First-principles data

monoclinic MoRu (C2/m) by r2SCAN → heat of formation 0.06 eV/atom
tetragonal VRhPtZn (P4mm) by r2SCAN → V 3d projected DOS at the Fermi level (states/eV per V atom) 0.79, Rh 4d projected DOS at the Fermi level (states/eV per Rh atom) 0.30, Pt 5d projected DOS at the Fermi level (states/eV per Pt atom) 0.24, Zn 3d projected DOS at the Fermi level (states/eV per Zn atom) 0.009
tetragonal Sc4Co5Al (P4/mmm) by r2SCAN → maximum spin moment within an atomic sphere 1.12 Bohr magnetons
C8H14N4NiO8 (C2/c) by r²SCAN+rVV10 → effective density of states at the valence band edge at 300 K 3.8e+20 cm⁻³, energy separation to the next valence band of the same spin 0.00 eV, E_VBM − E_VBM(opposite spin) 0.12 eV